DFT results

When ZnPb<sub>2</sub>O<sub>3</sub> (P-3m1) is calculated with sX-LDA, the calculated smallest direct gap is 0.909 eV and the hole mass (harmonic mean over directions) is 0.309 m_e. We ran optB86b-vdW on C<sub>7</sub>H<sub>3</sub>IN<sub>4</sub> (P2<sub>1</sub>) and found that its calculated smallest direct gap is 2.706 eV. When ordered Cd<sub>0.75</sub>Zn<sub>0.25</sub>S (R-3m) is calculated with HSE06, the calculated smallest direct gap is 1.150 eV. When Ga7AlP4As4 (R3m) is calculated with r2SCAN, the calculated smallest direct gap is 1.517 eV. We ran B1WC on ordered Ba<sub>1.5</sub>Sr<sub>0.5</sub>GeO<sub>3</sub> (P-3m1) (+2% biaxial strain in the (10-10) plane) and found that its calculated smallest direct gap is 3.057 eV. When BiNa<sub>2</sub>K (Pmmn) is calculated with HSE12s, the calculated smallest direct gap is 0.317 eV. We ran HSE06 on LiYNiSn (F-43m) and found that its calculated smallest direct gap is 1.122 eV. We ran B1WC on AlRbSe<sub>2</sub>O<sub>8</sub> (P-3m1) (at 8 GPa) and found that its calculated smallest direct gap is 5.123 eV. We ran mBEEF on F5H2NTe (P21) and found that its calculated smallest direct gap is 3.499 eV. We ran WC on CsRbSb2O5 (P1) and found that its calculated smallest direct gap is 3.393 eV. We ran B1WC on InB<sub>2</sub>N<sub>3</sub> (P6<sub>3</sub>/m) (at 2 GPa) and found that its calculated smallest direct gap is 2.890 eV. We ran HSE06 on ordered In<sub>0.8</sub>Al<sub>0.1</sub>Ga<sub>0.1</sub>P<sub>0.6</sub>Sb<sub>0.4</sub> (C2) (+4.5% shear strain between [100] and [010]) and found that its calculated smallest direct gap is 0.562 eV, its energy relative to the unstrained cell is 6.974 meV/atom and its shear stress is 1.773 GPa.